gaseous BO, name: boron monoxide / binary-encounter-Bethe (BEB) theory on G0W0 levels//ωB97X-D3(BJ) (remark: not checked against measurements) / total EI cross section (200 eV): 2.67 Å² / total EI cross section (500 eV): 1.64 Å² / total EI cross section (1000 eV): 1.01 Å²
gaseous XeF2, name: xenon difluoride / binary-encounter-Bethe (BEB) theory on G0W0 levels//ωB97X-D3(BJ) (remark: not checked against measurements) / total EI cross section (200 eV): 5.87 Å² / total EI cross section (500 eV): 3.69 Å² / total EI cross section (1000 eV): 2.30 Å²
gaseous NbF3Cl2, name: dichlorotrifluoroniobium / binary-encounter-Bethe (BEB) theory on G0W0 levels//ωB97X-D3(BJ) (remark: not checked against measurements) / total EI cross section (200 eV): 11.4 Å² / total EI cross section (500 eV): 7.11 Å² / total EI cross section (1000 eV): 4.42 Å²